Calculated properties

monoclinic ZrO2 (P2_1/c, no. 14), Y–C defect pair (Y_Zr–C_O), charge +2, spin 1/2, on the O site with 3 Zr at a mean 2.09 Å, about C1 symmetry, nucleus: Zr with 6 O at 2.04 to 2.32 Å and 1 C at 2.54 Å, 2.54 Å from the atom with the most spin | DD-PBE0 on HSE06 geometries | spin density integrated over the atom's Voronoi cell: 0.061 electrons
S migration toward the interior of RuAl at its Al/Ru-terminated (110) facet, 1.3 S atoms/nm², from the lowest-energy site within 2.15 Å below the surface to the lowest-energy site at a depth of 2.15–4.3 Å | rev-vdW-DF2 (remark: not checked against measurements; metastable, as a structure with a displaced host atom lies over 1 eV lower; the saddle leads to a state with a displaced host atom; not the effective barrier, as the route passes a lower minimum that would trap the atom) | saddle-point energy relative to the initial site, ZPE not included: 0.07 eV
LiF(100), ligand transfer F* + CF3COOH → CF3COO* + HF, which hands CF3COO to a top Li atom (originally bonded to 5 F), 1.18 nm² surface cell | r²SCAN+rVV10 (remark: not checked against measurements; the ligand ends on another atom) | ΔE_rxn (separated reactants → separated products): 0.26 eV
amorphous SiO2 with one OH group to six Si (modelled as Si36O75H6), reaction Si-O + CH3OH → Si-OCH3 + H-O of one molecule with one Si-O bond, at one 1.61 Å bond picked for a low product, with the attacked Si bonded to 4 O, and the leaving O to 2 Si at an angle of 141° to the bond | r²SCAN on r²SCAN+rVV10 geometries (remark: not checked against measurements; the glass is a bond-switching model) | E(pre-reaction complex) − E(empty glass) − E(free molecule): 0.06 eV
F-43m BAs with [Ge_B] = 1.1×10²¹ cm⁻³ (3.12% of B sites), periodically repeated neutral dopants, lattice constants fixed at the undoped r2SCAN values, no SOC | HSE06 on r²SCAN geometries (remark: not checked against measurements) | impurity scattering potential for electrons (rms matrix element times cell volume) at q = 0.66 Å⁻¹ and 0.01 eV from the conduction band edge: 12 eV Å³
elementary step CH3OH* → CH2OH* + H* on C2H5-covered Ru(0001) with 5.9 preadsorbed C2H5 per nm², surface cell area 1.02 nm² | RPBE//rev-vdW-DF2 (remark: the barrier may be too high, as the path starts above the reactants' lowest state; it binds differently on the clean surface) | transition-state energy relative to that on the clean surface, both referenced to the gas phase: 1.09 eV
amorphous indium zinc oxide with an atomic In:Zn ratio of 1:2, In atom (bonded to 6 O; 3.29 Å from the defect) at an O vacancy holding one H (charge +1; as H on metal; the missing O was bonded to 2 In and 2 Zn; nearest metals Zn at 1.9 Å, In at 2.0 Å, Zn at 2.3 Å, In at 2.4 Å and Zn at 3.3 Å) | LAK on r²SCAN geometries (remark: such values missed their lab check, which had only other elements; a learned potential made the glass) | indium-115 quadrupolar coupling C_Q: 140 MHz
beta-SiC, Ga at the C position (Ga_C), +1 charge state with 2 unpaired e⁻ | DFT (PBEsol) (remark: rough, as its electronic state depends on the k-points) | Ga–Si interatomic distance (4 closest Si neighbours): 2.21 Å
bare (110) face of NiAl, F atom (bonded to Ta, and to Al of the surface; one of 2 alike) of intact adsorbed TaF5, 1.08 nm⁻² coverage | r²SCAN ΔSCF on r²SCAN+rVV10 geometries (remark: not checked against measurements) | ΔEB(F 1s) + Φ(adsorbate-free surface), relative to the average over 5 F bonded to Ta in gaseous TaF5: -3.24 eV | initial-state part of the F 1s shift (relative to F bonded to Ta in gaseous TaF5, a mean over 5 such atoms, after adding the adsorbate-free surface's work function): -0.66 eV | final-state (screening) part of the F 1s shift (relative to F bonded to Ta in gaseous TaF5, a mean over 5 such atoms, after adding the adsorbate-free surface's work function): -2.58 eV
initially clean (1-102) facet of α-phase Al2O3 with HBr adsorbed to a surface density of 6.6 × 10¹⁴ molecules/cm², removal of one surface atom as H2O(g), 1.22 nm² surface cell | HSE06//r²SCAN+rVV10 (remark: not checked against measurements; a rebuilt layer, which a real surface needn't reach; an upper bound) | lowest removal energy found among the sites, with any ligands supplied by the surface: 2.27 eV
a Ga vacancy near the interface of pseudomorphic Al0.5Ga0.5N on GaN(0001), 4.1 Å into the Al0.5Ga0.5N from interface 1, the Ga face, (0001), of GaN against Al0.5Ga0.5N, at a site bonded to 4 N | hybrid DFT (HSE06) (remark: one site in one model; the defect moves or rebonds away from this site; not converged with the cell's size; this method missed its lab check) | vertical charge transition level above the GaN VBM (charge +4 → +3): 0.81 eV | lattice relaxation energy following the vertical +4 → +3 transition: 0.76 eV | offset ΔQ of the potential energy minima in the configuration coordinate diagram, +4/+3: 1.8 amu^½ Å
gas-phase dissociative ionization e⁻ + Hf(NMe2)3(OH) → Hf(NMe2)2(OH) + NMe2⁺ (rearranged) + 2 e⁻ | B2GP-PLYP-D3(BJ)//ωB97X-D3(BJ) (remark: not checked against measurements) | thermochemical threshold at 0 K: 9.90 eV
initially bare Mo(100), after adsorbing 7.6 Br per nm², reaction 1/2 Br2(g) → Br(surface), 0.79 nm² cell | rev-vdW-DF2//r²SCAN+rVV10 (remark: r2SCAN+rVV10 missed its lab check; r2SCAN+rVV10's magnetism here may be an artefact) | ΔEr averaged over coverage from 0 to this value: -2.77 eV | ΔEr averaged over the coverage interval starting at 5.1 nm⁻² and ending at this coverage: -2.41 eV
amorphous Ta2O5 with 4.7 OH per nm², etch step *Ta + *OH + HCl(g) → *Ta-Cl + H2O(g) (HCl turning OH into H2O), 1.27 nm² cell | RPBE//r²SCAN+rVV10 (remark: not checked against measurements; a barrierless path may exist; a higher saddle may lie on the way; one patch of a glass that a learned potential made; the saddle covers only a later part of the step; the saddle covers only part of the step; the surface is metastable, as it has a lower form) | activation energy of the reverse reaction, measured from the adsorbed products: -0.01 eV
amorphous In-Ga-Zn-O (In:Ga:Zn = 1:3:6), O atom (neighbours Ga at 1.79 Å (which has 4 O), Zn at 1.91 Å (4 O), Zn at 1.94 Å (4 O)), pristine structure from quench run 6 | HSE06 ΔSCF on r²SCAN geometries (remark: not checked against measurements; a learned potential made the glass) | O 1s core-level binding energy shift relative to the O average in the defect-free film: 0.10 eV
amorphous indium zinc oxide with an atomic In:Zn ratio of 1:3, O atom (bonded to 2 In and 2 Zn; to 3 In and 1 Zn without the defect; 3.28 Å from the defect) at an O vacancy (charge 0; the missing O was bonded to 1 In and 3 Zn; nearest metals Zn at 1.6 Å, Zn at 1.8 Å, Zn at 1.8 Å, In at 2.6 Å and Zn at 3.1 Å) | HSE06 on r²SCAN geometries (remark: such values missed their lab check; a learned potential made the glass; the sign means little, as η is near 1) | ¹⁷O quadrupole coupling constant (C_Q): -2.83 MHz
β-Si3N4, Tc at the Si position (Tc_Si), μ_tot(q = +1) = 2 μB, μ_tot(q = 0) = 1 μB | hybrid DFT (HSE06) (remark: such values missed their lab check) | Franck–Condon energy EFC in final charge state +1, from the ground-state geometry of initial charge state 0: 0.59 eV | Huang–Rhys factor in charge state +1, starting from the geometry of charge state 0: 9.3 | effective mode energy in charge state +1, one-dimensional +1/0 configuration coordinate: 50 meV | Franck–Condon energy EFC in final charge state 0, from the ground-state geometry of initial charge state +1: 0.59 eV | Huang–Rhys factor in charge state 0, starting from the geometry of charge state +1: 9.3 | effective mode energy in charge state 0, one-dimensional +1/0 configuration coordinate: 50 meV
zircon (ZrSiO4), N–Al defect pair (N_O–Al_Si), charge +3, spin 1/2, about C1 symmetry, nucleus: O with 1 N at 1.16 Å and 2 Zr at 2.44 to 2.65 Å, 1.16 Å from the atom with the most spin | DD-PBE0 on HSE06 geometries | isotropic ¹⁷O hyperfine constant A_iso: -12.4 MHz | ¹⁷O dipolar hyperfine coupling T (A∥ = a_iso + 2T): -46.6 MHz | ¹⁷O quadrupole coupling constant: 7.76 MHz | spin density integrated over the atom's Voronoi cell: 0.229 electrons
Mo3Si (Pm-3n), K migration by the vacancy mechanism, on Mo's site, paired with a vacancy of Mo, rich limits set by the pure elements or spontaneous vacancies, ignoring other compounds | DFT (r2SCAN) (remark: this method missed its lab check; diffusion in real samples may be far faster) | activation energy of diffusion with equilibrium vacancies, Mo-rich: 4.18 eV | activation energy of diffusion with equilibrium vacancies, Si-rich: 3.74 eV
cubic Y2O3, Hf–Ca defect pair (Hf_Y–Ca_Y), charge -1, spin 1/2, on the Y site with 6 O at a mean 2.28 Å and the Y site with 6 O at a mean 2.28 Å, about C1 symmetry, nucleus: Y with 6 O at 2.24 to 2.39 Å, 3.8 Å from the atom with the most spin | hybrid DFT (HSE06) (remark: hardly checked against measurements for such a metal; the orbital term is left out, and may be large; the isotropic part lacks core polarization) | ⁸⁹Y principal hyperfine coupling constant (smallest in magnitude): -18.6 MHz | ⁸⁹Y HFC principal value (middle in magnitude): -19.6 MHz | largest-magnitude principal component of A(⁸⁹Y): -27.0 MHz
initially bare monoclinic HfO2(-111), then modified (O replaced by S: 6.9 per nm²), recoil ejection of HfS from the surface, kick along the outward normal to the group HfS as a whole with ligands that it shared with its neighbours, which has 4 Hf-S and 1 S-Hf bonds to the surface and whose Hf lies 1.21 Å below the highest atom, 1.31 nm² cell at 0 K | DFT (r2SCAN) | mean Bader charge ⟨q_S⟩ of its bonding partners before the recoil: -1.16 e
otherwise H-covered Ge(001)-2×1, reaction GeCl4(g) → GeCl3* + Cl* (dissociative adsorption; GeCl3 goes to the Sn atom and Cl to the Ge atom) at neighbouring atoms of two dimers in one row (bare Ge and bare Sn), 2.56 nm² cell | transition-state theory on HSE06-D3(BJ)//r²SCAN+rVV10 with a ωB97M-V cluster correction (remark: r2SCAN+rVV10 missed its lab check on barriers; a lower path may exist) | log₁₀ of the rate of crossing the barrier from the gas, per free site, in s⁻¹, at p = 1 Torr and T = 300 °C: 2.1 | log₁₀ of the rate of crossing the barrier from the gas, per free site, in s⁻¹, at p = 1 Torr and T = 400 °C: 2.1 | log₁₀ of the rate of crossing the barrier from the gas, per free site, in s⁻¹, at p = 1 Torr and T = 500 °C: 2.1 | log10 of the rate constant in s⁻¹ from the adsorbed state at 300 °C: 8.2 | log10 of the rate constant in s⁻¹ from the adsorbed state at 400 °C: 8.8 | log10 of the rate constant in s⁻¹ from the adsorbed state at 500 °C: 9.3
V_Mo near the a-HfO2/1L-MoS2 interface, 3.1 Å into monolayer MoS2 from interface 2, site bonded to 6 S | HSE06+D3(BJ) (remark: one site in one model; the carrier is trapped on other atoms nearby; not converged with the cell's size; this method missed its lab check) | defect effective U parameter centered on charge state 0: -0.37 eV | defect effective U parameter centered on charge state -1: 0.55 eV | defect effective U parameter centered on charge state -2: 0.69 eV
amorphous In-Ga-Zn-O (In:Ga:Zn = 2:1:1), O atom (neighbours Ga at 1.83 Å (which has 3 O), Zn at 1.99 Å (4 O), In at 2.18 Å (6 O); 3.35 Å from the defect) at an O vacancy with one H 3.2 Å away (charge 0; as H on metal; the missing O was bonded to 2 Ga and 1 Zn; the metals nearest to the vacant site are Ga at 1.8 Å, In at 1.9 Å, Zn at 1.9 Å, Ga at 3.2 Å and Ga at 3.3 Å) | LAK on r²SCAN geometries (remark: not checked against measurements; a learned potential made the glass; this form is never the stable one in HSE06) | ¹⁷O Fermi contact term: -43.5 MHz | ¹⁷O HFC tensor principal value of least magnitude: -31.0 MHz | principal ¹⁷O HFCC (middle in magnitude): -31.5 MHz | principal ¹⁷O hyperfine coupling constant of largest magnitude: -67.9 MHz